Calculated properties

B2GP-PLYP-D3(BJ)//ωB97X-D3(BJ) run on gaseous SiF2(NiPr2), name: (diisopropylamido)difluorosilicon (remark: not checked against measurements; the ion is at best metastable) finished: adiabatic ionization energy = 6.77 eV
ωB97M-V//ωB97X-D3(BJ) run on gaseous InCl(hmds), name: (bis(trimethylsilyl)amido)chloroindium (remark: not checked against measurements) finished: adiabatic ionization energy = 6.62 eV
CCSD(T)//ωB97X-D3(BJ) run on gaseous Co(CO)2(NO)(PH3), name: dicarbonyl(nitrosyl)(phosphine)cobalt (remark: not checked against measurements; a large triples correction) finished: adiabatic ionization energy = 7.68 eV
B2GP-PLYP-D3(BJ)//ωB97X-D3(BJ) run on gaseous CrO2(OEt)2, name: diethoxodioxochromium (remark: not checked against measurements; the double hybrid and the other functionals disagree; spin-contaminated; the ion is at best metastable) finished: adiabatic ionization energy = 12.77 eV
CCSD(T)//ωB97X-D3(BJ) run on gaseous BCl(NMe2)2, name: chlorobis(dimethylamino)borane (remark: not checked against measurements) finished: adiabatic ionization energy = 8.02 eV
ωB97M-V//ωB97X-D3(BJ) run on gaseous WCl5(OSiMe3), name: pentachloro(trimethylsiloxo)tungsten (remark: not checked against measurements; the ion is at best metastable) finished: adiabatic ionization energy = 9.43 eV
CCSD(T)//ωB97X-D3(BJ) run on gaseous FeCpCl, name: chloro(cyclopentadienyl)iron (remark: not checked against measurements; a ground state's spin is unsure) finished: adiabatic ionization energy = 8.45 eV
r2SCAN-D4//ωB97X-D3(BJ) run on gaseous [ZnCl2]2, name: zinc dichloride dimer (remark: not checked against measurements; this method's vertical and adiabatic electronic energies are in an impossible order, so at least one is poor) finished: adiabatic ionization energy = 10.50 eV
B2GP-PLYP-D3(BJ)//ωB97X-D3(BJ) run on gaseous Cu(MeCp)2, name: bis(methylcyclopentadienyl)copper (remark: not checked against measurements; a ground state's spin is unsure) finished: adiabatic ionization energy = 5.84 eV
CCSD(T)//ωB97X-D3(BJ) run on gaseous V(NtBu)H3, name: (tert-butylimido)trihydridovanadium (remark: not checked against measurements; a large triples correction; lacks the spin-orbit correction) finished: adiabatic ionization energy (the cation is rearranged) = 7.00 eV
ωB97M-V//ωB97X-D3(BJ) run on gaseous MnCp(CO), name: carbonyl(cyclopentadienyl)manganese (remark: not checked against measurements) finished: adiabatic ionization energy = 6.10 eV
CCSD(T)//ωB97X-D3(BJ) run on gaseous SeCl(NEt2), name: chloro(diethylamido)selenium (remark: not checked against measurements; the ion is at best metastable) finished: adiabatic ionization energy = 8.01 eV
ωB97M-V//ωB97X-D3(BJ) run on gaseous Y(NCO)2, name: bis(isocyanato)yttrium (remark: not checked against measurements) finished: adiabatic ionization energy = 6.33 eV
PBE0-D3(BJ)//ωB97X-D3(BJ) run on gaseous Cr(CO)5(N2), name: pentacarbonyl(dinitrogen)chromium (remark: not checked against measurements) finished: adiabatic ionization energy = 8.00 eV, adiabatic electron affinity (the anion is in loosely held pieces) = 1.33 eV, anion vertical detachment energy (the anion is in loosely held pieces) = 2.52 eV
ωB97M-V//ωB97X-D3(BJ) run on gaseous P(NH2)(NHtBu), name: amido(tert-butylamido)phosphorus (remark: not checked against measurements) finished: adiabatic ionization energy = 5.45 eV
r2SCAN-D4//ωB97X-D3(BJ) run on gaseous Co(EtCp)F, name: (ethylcyclopentadienyl)fluorocobalt (remark: not checked against measurements; a ground state's spin is unsure) finished: adiabatic ionization energy = 7.79 eV
PBE0-D3(BJ)//ωB97X-D3(BJ) run on gaseous NiH(dmap), name: (1-dimethylamino-2-propoxo)hydridonickel (remark: not checked against measurements; the ion is at best metastable) finished: adiabatic ionization energy = 7.85 eV
r2SCAN-D4//ωB97X-D3(BJ) run on gaseous Se(tBu)2, name: bis(tert-butyl)selenium (remark: not checked against measurements) finished: adiabatic ionization energy = 7.52 eV
ωB97M-V//ωB97X-D3(BJ) run on gaseous Cr(CO)4(PMe3), name: tetracarbonyl(trimethylphosphine)chromium (remark: not checked against measurements; far from the other functionals; the double hybrid and the other functionals disagree; a ground state's spin is unsure) finished: adiabatic ionization energy = 6.47 eV
ωB97M-V//ωB97X-D3(BJ) run on gaseous BMe(Me-amd), name: (N,N'-dimethylacetamidinato)(methyl)boron (remark: not checked against measurements) finished: adiabatic ionization energy = 5.00 eV
ωB97M-V//ωB97X-D3(BJ) run on gaseous TiCl2(dmp), name: dichloro(3-dimethylaminopropyl)titanium (remark: not checked against measurements) finished: adiabatic ionization energy = 6.69 eV